Q: What does r2SCAN+rVV10 give for Rb2NaYCl6 in P21/c?
A: The energy above the convex hull is 0.0 meV/atom, the cohesive energy (E_coh) is 3.99 eV per atom and the density is 2.85 g cm⁻³.

Task: estimate the DFT (r2SCAN) result for Ni5Ge in Cmmm.
Answer: net magnetic moment μ 0.35 μB/atom

Task: estimate the DFT (r2SCAN) result for Zn3La2 in Cmcm (remark: metallic, and in good metals electrons carry most of the heat).
Answer: Pugh's ratio B/G 2.50, vl 3.25 km s⁻¹, transverse wave speed cT 1.66 km s⁻¹, Debye velocity 1.86 km s⁻¹, Debye temperature TD 191 K and κph,min 0.44 W/m·K

Q: What does DFT (r2SCAN) give for titanite (TiCaSiO5) in C2/c?
A: The electron effective mass in a direction tilted 4 degrees from the c axis is 0.77 m_e, the effective mass of conduction electrons along a direction inclined 4° to the reciprocal lattice vector a* is 8.1 m_e and the conduction-band effective mass along b is 8.5 m_e.

Q: What does DFT (r2SCAN) give for AlCoLa in C2/m?
A: The elastic modulus c44 is 50.7 GPa, the elastic modulus c55 is 26.8 GPa, the elastic modulus c66 is 59.9 GPa, the elastic modulus c15 is 5.1 GPa, the elastic modulus c25 is 4.3 GPa and the elastic modulus c35 is -33.8 GPa.

Task: estimate the r2SCAN+rVV10 result for PtCoS4 in P2/m.
Answer: plasma frequency ωp 3.22 eV, RMS Fermi velocity 5.12 ×10⁵ m/s, ρ·λ 25.5 ×10⁻¹⁶ Ω m², minimum plasma frequency 2.46 eV, Drude plasma energy (maximum over directions) 3.64 eV and ρ0λ along the best axis 20.7 ×10⁻¹⁶ Ω m²

Q: What does DFT (r2SCAN) give for Zn3CaBa2 in Cmmm?
A: The formation energy per atom is -0.16 eV per atom.

Q: What does DFT (r2SCAN) give for Zn4Pt5Ta in P4/mmm?
A: The electronic density of states at the Fermi level N(EF) is 0.29 per eV per atom.

Q: What does r2SCAN+U give for NpSc2NiO8 in C2/m?
A: The volume per atom is 12.1 Å^3/atom.

Task: estimate the DFT (r2SCAN) result for ZrRhPtCu in Pmmm.
Answer: N(EF) with SOC 0.18 per eV per atom and cohesive energy per atom with spin-orbit coupling (SOC) 5.76 eV per atom

Q: What does DFT (r2SCAN) give for Fe2CoGaN in P4/mmm?
A: The Ga 4p orbital occupancy per atom is 2.5, the band center ε_4p − EF of occupied Ga states is -4.11 eV, the N 2p orbital occupancy per atom is 4.3 and the band center ε_2p − EF of occupied N states is -7.17 eV.

Q: What does r2SCAN+rVV10 give for ZnHg3Te4 in I-42m?
A: The N(EF) with SOC is 0.00 per eV per atom.